Simulation summary

According to hybrid DFT (HSE06), the V_O–V_O pair in β-gallium sesquioxide (3-fold Ga-coordinated O site (mean distance 1.91 Å) and 3-fold Ga-coordinated O site (mean distance 1.87 Å), total magnetic moment 0 μB for q = +2 and 1 μB for q = +1) (remark: one charge is never the lowest (negative U); such energies were too low in their lab check) has a vertical photoionization energy for electron emission from charge state +1 of 2.05 eV. According to r2SCAN on HSE06 geometries, the H_i–H_i pair in h-boron nitride (at the measured lattice, charge -1, spin 1/2, about C2h symmetry, nucleus: N with 3 B at 1.44 to 1.46 Å, 3.15 Å from the atom with the most spin, mean of 4 alike) (remark: this charge is never the stable one) has a quadrupolar coupling constant CQ for nitrogen-14 of -0.12 MHz and a spin-up minus spin-down electron count in the atom's Voronoi cell of 0.004 electrons. At the r2SCAN + transition-state theory with r2SCAN vibrations level, the Si_i defect in lutetium monosilicide (Cmcm) (remark: this method missed its lab check on diffusion in compounds) shows a base-10 logarithm of the b-axis defect diffusivity in cm²/s at 300 °C of -13.4. According to harmonic transition-state theory on optB88-vdW//rev-vdW-DF2, the reaction CH2CHC* → CHCHC* + H* on Si-terminated ZrSi2(021) (axes c < a < b) (remark: the same calculation in rev-vdW-DF2 missed its lab check on barriers) has a log10 of the forward rate constant in s⁻¹ at 200 °C of 3.5, a log10 of the forward rate constant in s⁻¹ at 300 °C of 5.2, a log10 of the forward rate constant in s⁻¹ at 400 °C of 6.3 and a log10 of the reverse rate coefficient in s⁻¹ per surface site at 300 °C, for unit coverages of the reacting species of 0.2. At the HSEsol level, the Co_Ge defect in diamond-cubic germanium (Fd-3m) (charge-state-specific ground-state geometry) shows a diagonal component of the isotropic elastic dipole tensor, P11 = P22 = P33 (charge state -2, EF at VBM, positive for lattice expansion) of -0.1 eV. At the BEEF-vdW on rescaled rev-vdW-DF2 geometries level, Sb in place of one W atom 5.1 Å below the Si-terminated tetragonal WSi2(112) surface (remark: the same calculation in rev-vdW-DF2 missed its lab check on pure metals) shows a reaction energy of Sb-for-W substitution by SbH3 gas, with 3/2 H2(g) and solid W as by-products of 3.91 eV. At the DFT (r2SCAN) level, YPdSn (Pnma) (structure optimized with r2SCAN, axes chosen so that c > a > b) shows an average Fermi velocity of 5.62 ×10⁵ m/s. At the hybrid DFT (HSE06) level, the Si_O defect in yttrium aluminum garnet (Y3Al5O12) (chemical potentials referenced to the elemental phases) (remark: not checked against measurements) shows a defect formation energy at mid-gap of 7.51 eV, a thermodynamically stable charge state at EF = E_VBM + Eg/2 of 4 e, a formation energy at the VBM for charge state +4 of -5.08 eV, a formation energy at the VBM for charge state +2 of 2.52 eV, a formation energy at the VBM for charge state 0 of 11.52 eV and a formation energy at the VBM for charge state -2 of 22.01 eV. At the rev-vdW-DF2 level, HF adsorbed on Mo(110) with an C precoverage of 11.6 nm⁻² (A = 1.12 nm²) (remark: the surface itself rearranges; the layer rearranges into a lower form than its reference; an adsorbed state may be short-lived; the search may have missed a lower arrangement of the layer; may include a further rebuilding of the surface) shows a minimum adsorbate–surface F–Mo distance of 2.36 angstrom and a length of the F–H bond in the adsorbed state of 0.99 angstrom. At the DFT-PBEsol level, the N_i defect in Al2Sc (Fd-3m) (remark: not checked against measurements) shows a relative formation energy of N (most stable site = 0) under extreme Al-rich conditions, at which a native defect forms at no energy cost of 0.00 eV, a relative formation energy of N (most stable site = 0) under extreme Sc-rich conditions, at which a native defect forms at no energy cost of 0.00 eV and a defect formation energy relative to the lowest-energy N site, with chemical potentials halfway between their extremes of 0.00 eV. At the r2SCAN+rVV10 level, trisilylamine adsorbed on hydroxylated α-Al2O3(0001), with 15.3 bridging OH per nm² (associative (non-dissociative) adsorption at 0.73 nm⁻²) (remark: not checked against measurements) shows an electronic adsorption energy ΔE_ads, exothermic negative of -0.58 eV. According to rev-vdW-DF2, a 4-atom ruthenium cluster on the α-cristobalite SiO2(101) surface functionalized with 4.9 NH2 groups per nm² (lowest-energy isomer identified, without surface reaction) (remark: the same calculation in r2SCAN+rVV10 missed its lab check; may include a change of the surface itself; an atom lies within the surface; includes the cost of raising sunken adatoms to the surface; rests on an intact structure that is metastable against reacting with the surface; the surface is metastable, as it has a lower form; the flat form isn't level) has a ΔE for detaching one adatom to infinite separation on the surface of 2.83 eV. According to r2SCAN+rVV10, P42/nmc tetragonal HfO2, Ba on 9.38% of cation sites, compensating O vacancies on 4.69% of O sites (zero external stress, random alloy modelled by one Hf29Ba3O61 SQS) (remark: this method missed its lab check; the tetragonal cell is distorted, and is tetragonal only on average) has a direction-averaged clamped-strain static permittivity of 29.5, a smallest principal value of εr^S (static) of 23.7, an intermediate principal static dielectric constant at constant strain of 28.5 and a highest principal component of the static clamped-strain permittivity of 36.4. At the DD-r2SCAN level, Au on Hf's site in monoclinic HfO2 (P21/c) (net spin 0 μB at charge -1 and 1 μB at charge -2) shows a mass-weighted lattice relaxation ΔQ between the -1 and -2 charge states of 2.56 amu^½ Å and a ΔR_max between charge states -1 and -2 of 0.17 angstrom. According to ωB97X-D3(BJ), the transition state of the gas-phase oxidative addition MoCp2 + CH4 → MoH(CH3)Cp2 (on the triplet potential energy surface) has a length of the C-H bond being cleaved of 1.42 angstrom, a Mayer bond index of the breaking C···H bond of 0.39, a Mo-C distance (forming bond) of 2.27 angstrom, a Mayer bond index for the forming Mo-C bond of 0.65, a Mo-H distance (forming bond) of 1.69 angstrom and a Mayer bond index for the forming Mo-H bond of 0.57. According to r2SCAN+rVV10, a Br atom (in Br3Si; bonded to Si, and to Ni of the surface) of reacted SiBr4 (split into Br3Si (on Ni and Si) and Br (on Si)) on clean NiSi(010) surface (indexed in Pnma with b as the shortest axis) (at a coverage of 0.89/nm²) (remark: the thin slab distorts; the surface is metastable, as it has a lower form; other products may be lower) has a bond length d(Br-Si) of 2.32 angstrom, a d(Br–Ni_surf) of 2.53 angstrom and a height above the topmost non-hydrogen atom of the adsorbate-free surface of 2.5 angstrom.